Task: estimate the MACE-MPA-0 (machine-learned potential) result for SnPb3SSe3 (#8).
Answer: K_0 44 GPa

Q: What does MACE-MPA-0 (machine-learned potential) give for Ni3AgSb2Bi (#8)?
A: The K_0 is 83 GPa.

Q: What does PET-MAD-S 1.6 (machine-learned potential) give for AlInAg2S2TeSe (#1)?
A: The K_0 is 51 GPa.

Q: What does DFT-r2SCAN give for ZnFeTa2 (#123)?
A: The K_0 is 194 GPa.

Task: estimate the DFT-PBEsol result for GaCo3Mn2S8 (#166) (remark: not the ground state).
Answer: K_0 83 GPa

Task: estimate the GFN1-xTB (tight binding) result for CuPd7 (#69).
Answer: K_0 139 GPa

Task: estimate the SevenNet-0 (machine-learned potential) result for PdIr (#141) (cell parameters taken from IrNi).
Answer: K_0 628 GPa

Q: What does DFT-PBEsol give for Sn2Mn5Si (#65)?
A: The K_0 is 189 GPa.

Q: What does DFT-PBEsol give for ZnIn2GeAs4 (I-42m) (on the lattice of ZnIn2SnAs4)?
A: The K_0 is 47 GPa.

Q: What does SevenNet-0 (machine-learned potential) give for SnZn3Ru4 (#139)?
A: The K_0 is 176 GPa.

Q: What does PET-MAD-S 1.6 (machine-learned potential) give for In5As3S3 (#25)?
A: The K_0 is 34 GPa.

Task: estimate the PET-MAD-S 1.6 (machine-learned potential) result for W7Ta (#65).
Answer: K_0 222 GPa